| Crystal | Space group | Case | Method | Remark | WF [eV] |
|---|---|---|---|---|---|
| Nb₂Ni intermetallic | I4/mcm | (100) slab, 12.3 Å film | OFR2 | - | 3.60 |
| CdI₂ (cadmium iodide) | - | neutral vacant I site in a sheet, 36-atom cell | r²SCAN | - | 3.68 |
| TiTaWRu | P4mm | (110) surface, 17.7 Å film | LDA | - | 4.82 |
| FeCo₃Pd₂ intermetallic | P3̄m1 | (101̄0) slab, 9.0 Å film | PBEsol | - | 4.82 |
| Sc₄IrCoNi₂ intermetallic | R3̄m | (112̄0) slab, 6.6 Å film | PBEsol | - | 3.87 |
| AuInSb | F-43m | (110) surface, 7.1 Å film | r2SCAN+SOC | - | 4.55 |
| IrO₃ (iridium oxide) | R3̄c | (112̄0) slab, 12.0 Å film | HSE06 | - | 7.03 |
| Ge₂SbTe₄(110) surface | C2/m | 11.6 Å film | LDA | - | 4.56 |
| Pd5Au7 | C2/m | (100) surface, 12.8 Å film | PBEsol | - | 5.31 |
| TaPt₃Ni intermetallic | C2/c | (110) slab, 8.5 Å film | SOGGA | - | 4.88 |
| HfZrTi2As2 | I4mm | (100) surface, 5.6 Å film | HISS | - | 3.72 |
| TiVO₄ (titanium vanadium oxide) | Pmma | (100) slab, 5.7 Å film | r2SCAN+D3(BJ)-ATM | - | 4.83 |
| SrAuAg intermetallic | Pnma | (110) slab, 6.0 Å film | r2SCAN+SOC | - | 3.44 |
| Fe₂Pt₃Al intermetallic | Cmmm | (010) slab, 11.7 Å film | HSE06 | - | 4.72 |
| Hf₂Co₄Ga₃ intermetallic | C2/m | (010) slab, 8.6 Å film | r²SCAN | - | 4.27 |
| YNb2Ru3 | P4/mmm | (110) surface, 8.9 Å film | HSE12 | - | 4.12 |
| Y₂Pd₂Au intermetallic | P4/mbm | (100) slab, 11.1 Å film | rMS-RPBEl | - | 3.00 |
| Mg₂Rh₂Si (magnesium rhodium silicide) | P4/mbm | (100) slab, 6.1 Å film | r²SCAN | - | 3.75 |
| Ni₃Sb (nickel antimonide) | Pm3̄m | (111) slab, 8.5 Å film | TM | - | 4.62 |
| CsCl-type TcV(110) surface | - | 4.2 Å film | HSE12s | - | 4.56 |
| SrCaRhGa | R3m | (11-20) surface, 6.4 Å film | r²SCAN | - | 3.04 |
| BaSr₂Zn intermetallic | - | (110)-oriented slab, about 8 Å thick (on the ordered crystal's own axes) | HSE06 | - | 2.49 |
| Ca2Pd6Sb | C2/m | (110) surface, 9.7 Å film | HSE06 | - | 3.24 |
| Y₅Ag intermetallic | P4/mmm | (101) slab, 13.6 Å film | HSE06 | - | 3.00 |
| YScSb | P4/nmm | (100) surface, 6.4 Å film | HSE03 | - | 3.52 |
| ZrCu3 | P63/mmc | (10-10) surface, 9.7 Å film | optB88-vdW | - | 3.48 |
| Ti2Mo2Ru | I4/mmm | (110) surface, 4.4 Å film | rev-vdW-DF2 | - | 4.59 |
| CaMgNi2In4 | Amm2 | (010) surface, 10.5 Å film | r2SCAN+rVV10 | - | 4.05 |
| Co₃Cu₂Al₂ intermetallic | R3m | (112̄0) slab, 6.5 Å film | PBEsol | - | 4.41 |
| Pt₂B (platinum boride) | - | (101̄1)-oriented slab, about 10 Å thick, with Ni for the outermost Pt | r²SCAN | - | 5.45 |
| Ca₂Ag intermetallic | I4/mmm | (100) slab, 9.2 Å film | r2SCAN+SOC | - | 3.12 |
| In₃SbTe₂(100) surface | Immm | 4.3 Å film | HSE06 | doubtful | 4.53 |